When YScTa2O8 in P2 (+1.5% biaxial strain in the (001) plane) is calculated with SevenNet-0 (machine-learned potential), the volume per atom is 12.8 Å³ per atom.